With r2SCAN+rVV10//rev-vdW-DF2, we obtain for SiI$_2$ adsorbed on the Si-terminated NbSi$_2$(10-12) surface (remark: the same calculation in rev-vdW-DF2 missed its lab check on binding energies; the surface itself rearranges; some starts fell apart, so it may be short-lived) a Gibbs free energy change on adsorption (harmonic) at 200 °C and 10 Pa of -1.50 eV, a Gibbs free energy change on adsorption (harmonic) at 300 °C and 10 Pa of -1.23 eV and a Gibbs free energy change on adsorption (harmonic) at 400 °C and 10 Pa of -0.97 eV.

Calculations on an O atom (bonded to 1 In and 2 Ga; 2.66 Å from the defect) at interstitial H (charge +1; as a hydroxyl; nearest metals Ga at 2.3 Å, Zn at 2.6 Å, Ga at 2.9 Å, In at 3.1 Å and Ga at 3.2 Å) in amorphous 2:2:1 indium-gallium-zinc oxide with r2SCAN meta-GGA (remark: such values missed their lab check; a learned potential made the glass; includes a lasting rearrangement of the glass) yield a NQCC C_Q for ¹⁷O of 4.71 MHz and a quadrupole asymmetry parameter η of 0.28.

With ωB97M-V//PBE0-D3(BJ), we obtain for the gas-phase reaction GeCl2(PMe3) → GeCl2 + PMe3 (remark: not checked against measurements) a BDE_298 of 102.5 kJ mol⁻¹, a Gibbs energy change on reaction at 298 K and 1 bar of 56 kJ mol⁻¹, a Gibbs energy change on reaction at 500 K and 1 bar of 23 kJ mol⁻¹ and a Gibbs energy change on reaction at 700 K and 1 bar of -10 kJ mol⁻¹.

Calculations on an O atom (bonded to 4 Zn; 3.56 Å from the defect) at an O vacancy holding one H (charge +1; as H on metal; the missing O was bonded to 4 Zn; nearest metals Zn at 2.1 Å, Zn at 2.3 Å, Zn at 2.4 Å, Zn at 2.6 Å and Zn at 3.3 Å) in amorphous 1:1:4 indium-gallium-zinc oxide with r2SCAN meta-GGA (remark: such values missed their lab check; a learned potential made the glass; includes a lasting rearrangement of the glass) yield a NQCC C_Q for ¹⁷O of -2.15 MHz and a quadrupole asymmetry parameter η of 0.71.

With r2SCAN ΔSCF, we obtain for an O atom (neighbours In at 2.11 Å (which has 5 O), In at 2.13 Å (6 O), In at 2.16 Å (6 O), In at 2.44 Å (5 O)) in non-crystalline In$_2$O$_3$ (defect-free quenched configuration #4) (remark: not checked against measurements; a learned potential made the glass) a ΔBE(O 1s) relative to the O mean in the defect-free film of 0.03 eV.

Calculations on polar orthorhombic (Pca21) Hf$_{0.5}$Zr$_{0.5}$O$_2$ with Ge on 6.25% of the cation sites (film orientation (001), biaxial strain -1%, one Hf$_{15}$Zr$_{15}$Ge$_2$O$_{64}$ SQS, switching path: uniform, via Pbcm, oxygen through the cation planes) with r2SCAN+rVV10 (remark: not checked against measurements) yield a polarization reversal barrier of 151.0 meV per formula unit, an energy of the switched state relative to the initial state, with the dopant sites unchanged of 1.6 meV per formula unit and a P$_{sp}$ (half the switching charge along c) of 75.5 μC/cm².

Calculations on an In atom (bonded to 5 O; 3.67 Å from the defect) at interstitial H (charge +1; as a hydroxyl; nearest metals Zn at 2.4 Å, In at 2.5 Å, In at 2.7 Å, In at 2.7 Å and Zn at 3.6 Å) in amorphous InGaZnO4 of low density (5.24 g/cm³) with r2SCAN meta-GGA (remark: such values missed their lab check, which had only other elements; a learned potential made the glass) yield a ¹¹⁵In NMR quadrupolar coupling parameter C_Q of 307 MHz and a quadrupole asymmetry parameter η of 0.60.

With r2SCAN+rVV10, we obtain for the reaction Si-O + H2S → Si-SH + H-O of one molecule with one Si-O bond in low-k organosilicate glass (SiCOH) with a 2:3 CH3:Si ratio (Si$_{27}$C$_{18}$O$_{45}$H$_{54}$ supercell) (pre-reaction complex at one representative 1.62 Å Si–O bond, attacked Si coordinated by 3 O and 1 C, leaving O by 2 Si, Si–O–Si angle 150°) (remark: the glass is a bond-switching model) an atoms-in-molecules (AIM) charge on the Si undergoing attack of 3.15 e, an AIM charge on the departing oxygen atom of -1.64 e, a QTAIM charge of the molecule's S atom of 0.03 e and an atoms-in-molecules (AIM) net charge of the transferred hydrogen of -0.04 e.

With r2SCAN meta-GGA, we obtain for wurtzite ZnO co-doped with Li (25% of cation sites) and Sc (25% of cation sites) (stress-free, Zn$_{24}$Li$_{12}$Sc$_{12}$O$_{48}$ SQS supercell, one configuration, monodomain) (remark: not checked against measurements) a stiffness coefficient C11 of 149 GPa, a stiffness coefficient C12 of 97 GPa, a stiffness coefficient C13 of 95 GPa, a stiffness coefficient C33 of 101 GPa and a stiffness coefficient C44 of 52 GPa.

With PBE0-D3(BJ)//ωB97X-D3(BJ), we obtain for the gas-phase dissociative ionization e⁻ + Fe(CO)3(NMe3) → Fe(CO)2(NMe3)⁺ + CO + 2 e⁻ (remark: not checked against measurements; a ground state's spin is unsure) a thermodynamic energy threshold E$_{thr}$ at 0 K of 7.40 eV.

Calculations on the reaction N-AlEt2* + NH3 → N-AlEt(NH2)* + C2H6 (co-reactant's ligand exchange; following N-H* + AlEt3 → N-AlEt2* + C2H6; the grafted Al is bonded to one N and one NH2 of the surface) on AlN(10-10), with one NH2 on each top Al and one H on each top N (0.93 nm² cell) with r2SCAN+rVV10 (remark: this method missed its lab check on barriers; a higher saddle may lie on the way) yield an E$_a$ (relative to the adsorbed state) of 1.39 eV, a ΔE$_{TS}$ with reactants at infinite separation as reference of 0.96 eV and a reverse barrier from the adsorbed products of 1.96 eV.

Calculations on the gas-phase dissociative ionization e⁻ + Hf(tBu)(OMe)3 → Hf(OMe)3⁺ + tBu + 2 e⁻ with r2SCAN-D4//ωB97X-D3(BJ) (remark: not checked against measurements) yield a thermodynamic energy threshold E$_{thr}$ at 0 K of 8.60 eV.

With r2SCAN+rVV10, we obtain for the reaction N(surface) + 3/2 Cl2(g) → 3 Cl(surface) + 1/2 N2(g) on initially bare TiN(111), ending in Ti, after replacing 3.2 N per nm² by 3 Cl each (0.93 nm^2 surface supercell) (remark: not checked against measurements; r2SCAN+rVV10's magnetism here may be an artefact) an average reaction energy from zero to this coverage of -7.75 eV.

Calculations on Mn(EtCp)2 adsorbed on α-cristobalite SiO2(101) with 4.9 single silanols per nm² (non-dissociative adsorption, θ = 0.61 nm⁻²) with rev-vdW-DF2//r2SCAN+rVV10 (remark: the same calculation in r2SCAN+rVV10 missed its lab check) yield an electronic adsorption energy ΔE$_{ads}$, exothermic negative of -0.82 eV.

Calculations on an I atom (in H2ISi; bonded to Si) of the adsorbed product of the step Si-H* + SiH2I2 → Si-SiH2I* + HI on Si(100)-(2×1) with the dangling bond of every dimer atom saturated by one H (areal coverage of 0.85 per square nanometer) with HSE06 ΔSCF on r2SCAN+rVV10 geometries (remark: its lab check passed, but had no case like this; the product may have lower forms) yield a BE(I 3d5/2) relative to E$_{vac}$ of the surface prior to adsorption (single-line experimental calibration) of 624.78 eV.

Calculations on the gas-phase dissociation RuCp(CO)⁺ → RuCp⁺ + CO with ωB97M-V//ωB97X-D3(BJ) (remark: not checked against measurements) yield an energy change on dissociation at 0 K of 1.49 eV.

With harmonic transition-state theory on optB88-vdW//rev-vdW-DF2, we obtain for C$_2$H$_5$(ads) → CH$_3$CH(ads) + H(ads) on the Mo(110) surface (remark: the same calculation in rev-vdW-DF2 missed its lab check on barriers) a lg(k$_{fwd}$/s⁻¹) at 200 °C of 8.0, a lg(k$_{fwd}$/s⁻¹) at 300 °C of 8.9, a lg(k$_{fwd}$/s⁻¹) at 400 °C of 9.6 and a log10 k$_b$ (s⁻¹ per site, unit coverages) at 300 °C of 5.0.

With r2SCAN-D4//ωB97X-D3(BJ), we obtain for the gas-phase dissociative electron attachment e⁻ + La(iPrCp)3 → La(iPrCp)2⁻ + iPrCp (remark: not checked against measurements; a ground state's spin is unsure) a thermodynamic energy threshold E$_{thr}$ at 0 K of 3.49 eV.

Calculations on vacancy-assisted manganese migration in NiAl (space group Pm-3m) (occupying the Ni lattice site, associated with a missing Ni atom) with PBEsol on r2SCAN geometries (remark: not checked against measurements; an upper bound; activation energies built on it missed their lab check) yield an E$_m$ (3D) of 2.68 eV and a highest saddle-point energy for solute jumps, relative to the most stable solute–vacancy pair of 2.27 eV.

Calculations on an inhibitor layer of benzenethiol (bound by PhSH → C6H5S* + ½ H2) on Cu (111), bare (simulation cell cross-section 1.48 nm²) with RPBE//r2SCAN+rVV10 (remark: r2SCAN+rVV10 missed its lab check on layers' densities and losses) yield a reaction energy per added molecule from 0 to 0.7 per nm² of 0.14 eV, a reaction energy per added molecule from 0.7 to 1.3 per nm² of 0.17 eV, a reaction energy per added molecule from 1.3 to 2 per nm² of 0.10 eV, a reaction energy per added molecule from 2 to 2.7 per nm² of -0.17 eV, a reaction energy per added molecule from 2.7 to 3.4 per nm² of 0.26 eV and a reaction energy per added molecule from 3.4 to 4 per nm² of 0.38 eV.

With ωB97X-D3(BJ), we obtain for gaseous Sb(OMe) (name: methoxoantimony) an E$_{ZPE}$ of 1.120 eV, a lowest harmonic wavenumber ν̃_min of 104 cm⁻¹ and a harmonic wavenumber of the highest-frequency mode of 3118 cm⁻¹.

With ωB97X-D3(BJ), we obtain for gaseous NiF(OH)⁺ (quartet, cation of: fluoro(hydroxo)nickel) a Hirshfeld charge on Ni of 0.92 e, a Hirshfeld charge on F of -0.13 e, a hydroxo ligand Hirshfeld charge q(OH) of 0.21 e, an unpaired spin population on nickel from Hirshfeld analysis of 1.93, an unpaired spin population on fluorine from Hirshfeld analysis of 0.33 and a Hirshfeld spin on the coordinated OH group of 0.75.

With binary-encounter-Bethe (BEB) theory on Hartree-Fock orbitals with an ωB97M-V threshold, we obtain for gaseous ZnCl(NMe2) (name: chloro(dimethylamido)zinc) (remark: not checked against measurements) a maximum total EI cross section of 13.5 Å² and an incident electron energy at maximum ionization cross section of 78 eV.

With HSE06-D3//r2SCAN+rVV10, we obtain for SiH2(NHtBu)2 adsorbed on β-Si3N4(0001) with 6.0 F and 6.0 NH per nm² (coverage 0.67 per nm², intact) (remark: not checked against measurements) an electronic adsorption energy ΔE$_{ads}$, exothermic negative of -0.79 eV.